Computed values

Q: What does LDA give for rhombohedral YSc2Ga2N5 (space group R3m) (using the YSc2In2N5 cell parameters)?
A: The electron band mass is 0.47 m_0.

Q: What does LAK give for monoclinic ZrSnGe4Si2O16 (space group Cm) (uniaxial [001] strain of -2.4%)?
A: The electron band mass is 0.36 m_0.

Q: What does LDA give for Cs2In2Br3F3 (space group R3m) (+3.6% biaxial strain in the (0001) plane)?
A: The electron band mass is 0.68 m_0.

Task: estimate the PBE result for trigonal LaAl2ScO6 (space group P3m1).
Answer: electron band mass 0.43 m_0

Q: What does PBE give for tetragonal Bi2ScAlO6 (space group P4/mmm) (at a pressure of 8 GPa)?
A: The electron band mass is 0.17 m_0.

Q: What does PBEsol give for orthorhombic MgTeO4 (space group Cmcm)?
A: The electron band mass is 0.38 m_0.

Task: estimate the PBEsol result for trigonal ordered ZnS0.5Se0.5 (space group P3m1) ((0001) biaxial strain, ε∥ = +3%, ε⊥ = 0).
Answer: electron band mass 0.12 m_0

Q: What does r2SCAN give for monoclinic LiScZr2O6 (space group C2/m) (remark: doubtful)?
A: The electron band mass is 3.27 m_0.